Crystal & System & Theory & Remark & Result \\
\hline
wet-etch step in which HF₂⁻(aq) breaks the Ge-Ge bond of Ge(SiH₃)₂(OH)-GeH₃ (cluster model of SiGe) & 3 further explicit waters, etchant at 1 mol/L, direct path with no adduct & LC-ωPBE-D3(BJ)/SMD//B3LYP-D4 & this method missed its lab check; ωB97M-V's barriers for Ge and SiGe are far above those from measured etch rates & Gibbs energy barrier at 25 °C (largest rise from the reactants or any minimum reached first) 156.8 kJ/mol; log10 of the Eyring rate per bond in s⁻¹ (25 °C, 1 mol/L of etchant) -14.7 \\
OH⁻-induced splitting of the Si–N bond of the water-solvated silicon nitride cluster Si(NH₂)₂(OH)-NHSiH₃ & no further explicit waters, etchant at 1 mol/L, associative path & ωB97M-V/SMD//B3LYP-D4 & this method missed its lab check; with so few waters the separated reactants lie too high, so the etchant seems too reactive; ωB97M-V's Si-N barriers are far below those from measured etch rates & Gibbs energy barrier at 25 °C (largest rise from the reactants or any minimum reached first) 70.1 kJ/mol; log10 of the Eyring rate per bond in s⁻¹ (25 °C, 1 mol/L of etchant) 0.5; log10 of the second-order Eyring rate constant per bond in L mol⁻¹ s⁻¹ (25 °C, dilute limit) 5.7 \\
the aqueous cleavage of the Si-H bond of Si(SiH3)(PH2)(OH)-H (a cluster model of silicon with phosphorus) by HF & 3 further explicit waters, etchant at 1 mol/L, an alternative to the lowest path found, associative path & ωB97M-V/SMD//B3LYP-D4 & this method missed its lab check; a structure keeps a stray imaginary mode & Gibbs energy barrier at 25 °C (largest rise from the reactants or any minimum reached first) 71.6 kJ/mol \\
splitting of Si(OSiH₃)₃–CH₃ (a cluster mimicking low-k organosilica) at the Si–C bond by HF under aqueous conditions & 3 further explicit waters, etchant at 1 mol/L, an alternative to the lowest path found, associative path & r2SCAN-D4/SMD//B3LYP-D4 & this method missed its lab check & Gibbs energy barrier at 25 °C (largest rise from the reactants or any minimum reached first) 161.2 kJ/mol \\
the aqueous cleavage of the Si-H bond of Si(BH3⁻)(SiH3)(OH)-H (a cluster model of silicon with boron) by HF & 3 further explicit waters, etchant at 1 mol/L, an alternative to the lowest path found, dissociative path & ωB97M-V/SMD//B3LYP-D4 & this method missed its lab check; rough, as a constrained structure stands in for a saddle & Gibbs energy barrier at 25 °C (largest rise from the reactants or any minimum reached first) 115.9 kJ/mol \\
the aqueous cleavage of the Si-H bond of Si(SiH3)3-H (a cluster model of silicon) by H3PO4 & 3 further explicit waters, etchant at 1 mol/L, direct path with no adduct & PBE0-D3(BJ)/SMD//B3LYP-D4 & this method missed its lab check & Gibbs energy barrier at 25 °C (largest rise from the reactants or any minimum reached first) 111.5 kJ/mol; log10 of the Eyring rate per bond in s⁻¹ (25 °C, 1 mol/L of etchant) -6.7 \\
the aqueous cleavage of the Si-O bond of Si(OSiH3)F2-OSiH3 (a cluster model of SiO2) by HF & no further explicit waters, etchant at 1 mol/L, an alternative to the lowest path found, associative path & PBE0-D3(BJ)/SMD//B3LYP-D4 & this method missed its lab check & Gibbs energy barrier at 25 °C (largest rise from the reactants or any minimum reached first) 109.6 kJ/mol \\
Ge–Ge bond-breaking reaction of NH₄⁺/HF₂⁻ with GeH₂(GeH₃)-GeH₃, a cluster model for germanium, in water & 3 further explicit waters, etchant at 1 mol/L, its parts already together, direct path with no adduct & r2SCAN-D4/SMD//B3LYP-D4 & this method missed its lab check; ωB97M-V's barriers for Ge and SiGe are far above those from measured etch rates & Gibbs energy barrier at 25 °C (largest rise from the reactants or any minimum reached first) 151.4 kJ/mol; log10 of the Eyring rate per bond in s⁻¹ (25 °C, 1 mol/L of preassociated etchant) -13.7 \\
the aqueous cleavage of the Si-Si bond of SiH(GeH3)(SiH3)-SiH3 (a cluster model of SiGe) by HF2⁻ & 3 further explicit waters, etchant at 1 mol/L, an alternative to the lowest path found, direct path with no adduct & ωB97M-V/C-PCM//B3LYP-D4 & this method missed its lab check & Gibbs energy barrier at 25 °C (largest rise from the reactants or any minimum reached first) 137.5 kJ/mol \\
the aqueous cleavage of the Si-N bond of SiH3-NHSiH3 (a cluster model of hydrogen-rich nitride or polysilazane) by water (helped by H3PO4) & 3 further explicit waters, etchant at 1 mol/L, associative path & r2SCAN-D4/SMD//B3LYP-D4 & this method missed its lab check; ωB97M-V's Si-N barriers are far below those from measured etch rates & Gibbs energy barrier at 25 °C (largest rise from the reactants or any minimum reached first) 51.0 kJ/mol; log10 of the Eyring rate per bond in s⁻¹ (25 °C, 1 mol/L of etchant) 3.9 \\
the aqueous cleavage of the Ge-Ge bond of GeH3-GeH3 (a cluster model of germanium) by HF2⁻ & 3 further explicit waters, etchant at 1 mol/L, an alternative to the lowest path found, direct path with no adduct & LC-ωPBE-D3(BJ)/SMD//B3LYP-D4 & this method missed its lab check; rough, as a constrained structure stands in for a saddle; ωB97M-V's barriers for Ge and SiGe are far above those from measured etch rates & Gibbs energy barrier at 25 °C (largest rise from the reactants or any minimum reached first) 166.1 kJ/mol \\
the aqueous cleavage of the Si-F bond of SiH2(SiH3)-F (a cluster model of silicon after a halogen's etch) by water (helped by HF) & 3 further explicit waters, etchant at 1 mol/L, associative path & r2SCAN-D4/SMD//B3LYP-D4 & this method missed its lab check & Gibbs energy barrier at 25 °C (largest rise from the reactants or any minimum reached first) 54.8 kJ/mol; log10 of the Eyring rate per bond in s⁻¹ (25 °C, 1 mol/L of etchant) 3.2 \\
acid hydrolysis of the Si–C bond in Si(OH)₃-CH₂SiH₃ (a cluster model of SiC or SiCO) by H₃O⁺ in aqueous solution & 6 further explicit waters, etchant at 1 mol/L, direct path with no adduct & PBE0-D3(BJ)/SMD//B3LYP-D4 & this method missed its lab check; probably too high, as the hydronium must stay beside the bond & Gibbs energy barrier at 25 °C (largest rise from the reactants or any minimum reached first) 148.1 kJ/mol; log10 of the Eyring rate per bond in s⁻¹ (25 °C, 1 mol/L of etchant) -13.2 \\
H₂O₂-induced oxidation in water of the Ge–Si linkage in a Ge(SiH₃)F₂–SiH₃ cluster representing SiGe & 3 further explicit waters, etchant at 1 mol/L, multistep oxidation & LC-ωPBE-D3(BJ)/SMD//B3LYP-D4 & this method missed its lab check; ωB97M-V's barriers for Ge and SiGe are far above those from measured etch rates & Gibbs energy barrier at 25 °C (largest rise from the reactants or any minimum reached first) 110.5 kJ/mol; log10 of the Eyring rate per bond in s⁻¹ (25 °C, 1 mol/L of etchant) -6.6 \\
H₃PO₄-induced splitting of Al(OH)₂(H₂O)-OAl(OH)₂(H₂O) (Al₂O₃ model cluster) at its Al–O bond under aqueous conditions & 3 further explicit waters, etchant at 1 mol/L, an alternative to the lowest path found, a path on which the metal first binds the new group & LC-ωPBE-D3(BJ)/SMD//B3LYP-D4 & this method missed its lab check; the metal has fewer neighbors than in many solids, so may react far more easily than its film; the metal may hold too few waters; ωB97M-V's barriers on metals are below measured ones; forms with a further bridge, which can be much lower, were left out & Gibbs energy barrier at 25 °C (largest rise from the reactants or any minimum reached first) 50.8 kJ/mol \\
cleavage of the Ge–Ge bond in GeH₂(GeH₃)-GeH₃ (Ge cluster model) by HCl in aqueous solution & 3 further explicit waters, etchant at 1 mol/L, its parts already together, direct path with no adduct & LC-ωPBE-D3(BJ)/SMD//B3LYP-D4 & this method missed its lab check; ωB97M-V's barriers for Ge and SiGe are far above those from measured etch rates & Gibbs energy barrier at 25 °C (largest rise from the reactants or any minimum reached first) 150.2 kJ/mol; log10 of the Eyring rate per bond in s⁻¹ (25 °C, 1 mol/L of preassociated etchant) -13.5 \\
combined attack of H₃PO₄ and H₃O⁺ on a Si(OH)₃-OSiH₃ cluster representing SiO₂ with Si–O bond rupture in aqueous medium & 3 further explicit waters, etchant at 1 mol/L, its parts already together, associative path & ωB97M-V/C-PCM//B3LYP-D4 & this method missed its lab check; a lower path may exist & Gibbs energy barrier at 25 °C (largest rise from the reactants or any minimum reached first) 79.3 kJ/mol; log10 of the Eyring rate per bond in s⁻¹ (25 °C, 1 mol/L of preassociated etchant) -1.1 \\
aqueous oxidation of the Si-Si bond of Si(AsH2)(SiH3)(OH)-SiH3 (a cluster model of silicon with arsenic) by HO2⁻ & 3 further explicit waters, etchant at 1 mol/L, multistep oxidation & ωB97M-V/C-PCM//B3LYP-D4 & this method missed its lab check & Gibbs energy barrier at 25 °C (largest rise from the reactants or any minimum reached first) 28.3 kJ/mol; log10 of the Eyring rate per bond in s⁻¹ (25 °C, 1 mol/L of etchant) 7.8 \\
Si-O hydrolysis aided by F⁻ (aqueous, SiO₂ modeled as the cluster SiF₃-OSi(OH)₃) & 3 further explicit waters, etchant at 1 mol/L, an alternative to the lowest path found, associative path & LC-ωPBE-D3(BJ)/SMD//B3LYP-D4 & this method missed its lab check & Gibbs energy barrier at 25 °C (largest rise from the reactants or any minimum reached first) 72.6 kJ/mol \\
NH₂O⁻-induced splitting of the Si–N bond of the water-solvated silicon nitride cluster Si(NHSiH₃)₂F-NHSiH₃ & 3 further explicit waters, etchant at 1 mol/L, associative path & ωB97M-V/C-PCM//B3LYP-D4 & this method missed its lab check; ωB97M-V's Si-N barriers are far below those from measured etch rates & Gibbs energy barrier at 25 °C (largest rise from the reactants or any minimum reached first) 59.4 kJ/mol; log10 of the Eyring rate per bond in s⁻¹ (25 °C, 1 mol/L of etchant) 2.4 \\
combined attack of HF and H₃O⁺ on a NbO(OH)₂-ONbO(OH)₂ cluster representing Nb₂O₅ with Nb–O bond rupture in aqueous medium & 3 further explicit waters, etchant at 1 mol/L, its parts already together, an alternative to the lowest path found, a path on which the metal first binds the new group & ωB97M-V/C-PCM//B3LYP-D4 & this method missed its lab check; the metal has fewer neighbors than in many solids, so may react far more easily than its film; the metal may hold too few waters; ωB97M-V's barriers on metals are below measured ones; forms with a further bridge, which can be much lower, were left out & Gibbs energy barrier at 25 °C (largest rise from the reactants or any minimum reached first) 72.9 kJ/mol \\
the aqueous oxidation of the Si-Si bond of Si(OH)3-SiH3 (a cluster model of silicon) by H2O2 & 2 further explicit waters, etchant at 1 mol/L, multistep oxidation & LC-ωPBE-D3(BJ)/SMD//B3LYP-D4 & this method missed its lab check & Gibbs energy barrier at 25 °C (largest rise from the reactants or any minimum reached first) 113.5 kJ/mol; log10 of the Eyring rate per bond in s⁻¹ (25 °C, 1 mol/L of etchant) -7.1 \\
the aqueous cleavage of the Si-C bond of Si(OH)3-CH2SiH3 (a cluster model of SiC or SiCO) by HF & 2 further explicit waters, etchant at 1 mol/L, an alternative to the lowest path found, associative path & ωB97M-V/SMD//B3LYP-D4 & this method missed its lab check & Gibbs energy barrier at 25 °C (largest rise from the reactants or any minimum reached first) 166.6 kJ/mol \\
hydrolysis of the B–F bond in [BF₃–F]⁻ by H2O in aqueous solution & 3 further explicit waters, in pure water, direct path with no adduct & LC-ωPBE-D3(BJ)/SMD//B3LYP-D4 & this method missed its lab check & Gibbs energy barrier at 25 °C (largest rise from the reactants or any minimum reached first) 142.5 kJ/mol; log10 of the Eyring rate per bond in s⁻¹ (25 °C, in pure water) -12.2 \\